GaAlB10N10As2 (P1) / DFT-HSE06 (remark: doubtful: it includes the strain energy of another functional's geometry) / energy of mixing from AlB5N5As and GaB5N5As in the Cm structure: -4.249 meV/atom